Si0.5Ge0.5(100), with OH on each dimer's Si and H on its Ge, on alternate sides of the row, tricarbonyl(trimethylenemethane)ruthenium adsorbed, 1.22 nm² cell, gas at 10 Pa / transition-state theory on HSE06-D3(BJ)//r2SCAN+rVV10 (remark: not checked against measurements; one random arrangement of the alloy) / log10(θ) at adsorption-desorption equilibrium for the intact molecule, 250 °C, reactions ignored -8.0
amorphous Si2N2O with 1.7 NH2, 3.4 OH and 3.4 NH per nm², reaction N-H* + Hf(NMe2)4 → N-Hf(NMe2)3* + HNMe2 (Hf(NMe2)4 = tetrakis(dimethylamido)hafnium) at a full inhibitor layer of (dimethylamino)trimethylsilane (bound by SiMe3(NMe2) + H* → SiC3H9* + C2H7N; 2.5 per nm²), 1.18 nm² cell / r2SCAN+rVV10 (remark: not checked against measurements; its edge-sharing tetrahedra may be unusually reactive; one patch of a glass that a learned potential made; the slab has a lower form) / transition-state energy relative to the separated reactants 1.30 eV / barrier height measured from the adsorbed state 1.99 eV / inhibitor-induced shift in transition-state energy (inhibited minus uninhibited surface, each at its best site) 2.44 eV / energy change of reaction from isolated reactants to adsorbed products 0.90 eV / reaction energy from the separated reactants to the separated products 0.93 eV
a-Si$_{3}$N$_{4}$ with an areal density of 4.3 per nm² for NH$_{2}$ and 4.3 per nm² for NH, reaction Ru(tmm)(CO)3 → Ru(tmm)(CO)2* + CO (Ru(tmm)(CO)3 = tricarbonyl(trimethylenemethane)ruthenium) at a full inhibitor layer of 1,2-ethanedithiol (bound by ethanedithiol + NH2* → C2H5S2* + NH3; 3.4 per nm²), cell footprint 1.16 nm² / optB88-vdW//r2SCAN+rVV10 (remark: not checked against measurements; its edge-sharing tetrahedra may be unusually reactive; one patch of a glass that a learned potential made; the reference layer relaxed to a lower form; the slab has a lower form) / transition-state energy relative to the separated reactants 1.60 eV / inhibitor-induced shift in transition-state energy (inhibited minus uninhibited surface, each at its best site) 0.89 eV / energy change of reaction from isolated reactants to adsorbed products 1.55 eV / reaction energy from the separated reactants to the separated products 1.54 eV
clean W(110) surface, WOCl4 adsorbed on a full inhibitor layer of aniline (bound by aniline → C6H6N* + ½ H2; 2.7 per nm²), cell footprint 1.48 nm² / r2SCAN+rVV10 (remark: not checked against measurements; the adsorbed precursor is ionized, so this holds only at about one per cell) / molecular adsorption energy, E(surface + molecule) − E(surface) − E(molecule) -2.01 eV
amorphous Al2O3 with 7.2 OH per nm², reaction O-[C10H23Si]* + MoO2Cl2 → O-MoOCl2(O[C10H23Si])* at a full inhibitor layer of (dimethylamino)dimethyl(octyl)silane (bound by SiMe2(nOct)(NMe2) + H* → SiC10H23* + C2H7N; 2.7 per nm²), less one molecule per cell,, 1.11 nm² cell / rev-vdW-DF2//r2SCAN+rVV10 (remark: not checked against measurements; one patch of a glass that a learned potential made; the slab has a lower form) / transition-state energy relative to the separated reactants 0.52 eV / barrier height measured from the adsorbed state 0.97 eV / energy change of reaction from isolated reactants to adsorbed products -0.74 eV
amorphous HfO$_{2}$ surface with an OH density of 6.7 nm⁻², reaction O-H* + InMe3 → O-InMe2* + CH4 (InMe3 = trimethylindium) at a full inhibitor layer of butanethiol (bound by BuSH + OH* → C4H9S* + H2O; 3.3 per nm²), less one molecule per cell,, in-plane cell area 1.19 nm², pressure of the gas 10 Pa / transition-state theory on ωB97M-V//r2SCAN+rVV10 (remark: not checked against measurements; one patch of a glass that a learned potential made; with estimated vibrations) / log10(net TOF / s⁻¹) at 150 °C, without competing reactions 0.3 / log10(net TOF / s⁻¹) at 250 °C, without competing reactions -0.1 / log10(net TOF / s⁻¹) at 350 °C, without competing reactions -0.3
dried amorphous SiO$_{2}$ surface exposing strained Si sites (free OH density 1.4 nm⁻²), reaction O-H* + RuCp2 → O-Ru(C5H5)* + CpH (RuCp2 = bis(cyclopentadienyl)ruthenium), cell footprint 1.45 nm² / r2SCAN+rVV10 (remark: not checked against measurements; one patch of a glass that a learned potential made; the slab has a lower form) / energy change of reaction from isolated reactants to adsorbed products 0.40 eV / reaction energy from the separated reactants to the separated products 2.07 eV / desorption energy E$_{des}$ of the gas-phase product 1.67 eV
bare TiN(100) surface, reaction Co(CO)3(NO) → O* + C3CoNO3* at a full inhibitor layer of aniline (bound by aniline → C6H6N* + ½ H2; 4.5 per nm²), less one molecule per cell,, cell footprint 1.78 nm² / optB88-vdW//r2SCAN+rVV10 (remark: not checked against measurements; the top may be a constrained point on the way into the layer) / transition-state energy relative to the separated reactants -0.46 eV / inhibitor-induced shift in transition-state energy (inhibited minus uninhibited surface, each at its best site) 1.19 eV